{"formula": "AuCr₄GeC₂", "sg": "P-6m2", "case": "antimony replacing chromium (site 2 of 2), 1 in 16", "xc": "PBEsol+DMFT", "remark": "doubtful: the result may owe much to the strain of another method's geometry", "long-time d-shell moment in the paramagnet (maximum over sites) [μ_B]": 1.828, "highest instantaneous on-site magnetic moment of the d electrons [μ_B]": 2.642}
{"formula": "K2MgGeSe4", "sg": "I-42m", "xc": "HSE06", "calculated direct band gap [eV]": 3.098}